Compound	Symmetry	Method	Result
cubic Na12BeTe3F8	I-43m, cubic	r²SCAN	energy of formation -2.35 eV per atom
tetragonal MgCo4Ge6	I-42m, tetragonal	r²SCAN	volume 14.6 Å³ per atom